Simulation summary

r2SCAN+rVV10 predicts that NaLuTe2 (R-3m) has a mean atomic volume of 30.0 Å3/atom.